Compound  System  Functional  Remark  ⁶⁷Zn quadrupole coupling C_Q (eQV_zz/h) [MHz]  ηQ
low-density amorphous structure of InGaZnO4 at 5.24 grams per cubic centimetre  Zn atom (bonded to 5 O at 1.91 to 2.42 Å), defect-free, quenched sample 2  r2SCAN meta-GGA  such values missed their lab check; a learned potential made the glass  -30.7  0.14